Simulation summary

formula & case & theory & remark & result \\
\hline
CH$_2$OH* → CHOH* + H* on Mo(321) & - & RPBE//rev-vdW-DF2 & - & activation energy from the adsorbed reactant 0.98 eV \\
transition state of the gas-phase reaction Al(CH3CH(CH3)O)(CH3)2 + SiH3NHSiH3 → Al(CH3CH(CH3)O)(N(SiH3)2)(CH3) + CH4 & singlet path; second reactant: a molecular model of an imide bridge; surface modeled: silicon nitride & ωB97X-D3(BJ) & - & breaking aluminum–carbon bond distance 2.11 Å; MBO of the breaking Al–C bond 0.69; breaking hydrogen–nitrogen bond distance 1.29 Å; MBO of the breaking H–N bond 0.37; r(Al–N) for the bond being formed 1.95 Å; Mayer bond order (MBO) of the Al–N bond being formed 0.57 \\
reaction BCl$_2$(AsH$_3$)(g) → BCl(AsH$_3$)(g) + Cl(g) & - & ωB97M-V//ωB97X-D3(BJ) & not checked against measurements; a ligand is only loosely held, with no true bond & bond dissociation energy at 0 K 3.73 eV \\
otherwise H-covered Si(001)-2×1 & reaction SiH2Cl* → SiH* + HCl(g) (elimination from an adsorbed fragment; the group's Cl leaves with one of its own H atoms) at the two atoms of one dimer (Ge-SiH2Cl and Ge-H), 2.36 nm² cell & HSE06-D3(BJ)//r2SCAN+rVV10 & not checked against measurements & reaction energy including product desorption 2.74 eV; ΔE$_{rxn}$ (adsorbed products, before desorption) 2.45 eV; desorption energy E$_{des}$ (gaseous product) 0.28 eV \\
amorphous Al$_2$O$_3$ film surface with an areal OH density of 7.2/nm² & reaction Mo(CO)6 → Mo(CO)5* + CO at a full inhibitor layer of ethanol (bound by EtOH + OH* → C2H5O* + H2O; 5.4 per nm²), less one molecule per cell,, 1.11 nm² surface unit cell & rev-vdW-DF2//r2SCAN+rVV10 & not checked against measurements; one patch of a glass that a learned potential made; the slab has a lower form & reaction energy before product desorption, relative to the separated reactants 2.12 eV \\
elementary step cyclo[CH(SiCl$_3$)CHCHCHCH]* → c-C5H5* + SiCl$_3$* on the silicon-terminated tetragonal MoSi$_2$(112) surface & - & RPBE//rev-vdW-DF2 & not checked against measurements; the surface itself rearranges & reaction energy with each species adsorbed separately -0.16 eV \\
heavily phosphorus-doped 4H-SiC (P6_3mc) with 1.56% silicon-site substitution (7.6×10²⁰ cm⁻³) & ordered array of neutral impurities on quasi-cubic (k) sites, 4 nearest-neighbor C, pure host's r2SCAN lattice, local symmetry 3m, spin-orbit coupling neglected & r2SCAN & the same calculation in HSE06 missed its lab check; another form is close in energy, and other methods may prefer it & calculated band gap change of the undoped host at the same electron concentration in a jellium background -0.006 eV; optical mass of the pristine host at the same free-electron density with compensating jellium 0.420 m₀; unscreened ħω_p (undoped host, same electron count, jellium background) 1.58 eV \\
SiO$_2$/Si$_3$N$_4$ interface model 2 & Si atom (bonded to 3 O at 1.61 to 1.64 Å and 1 N at 1.73 Å; 0.8 Å into the amorphous SiO2 from the interface) in a stack & HSE06 & one small model of the interface & q$_{IAO}$(Si) in the ground state 1.75 e \\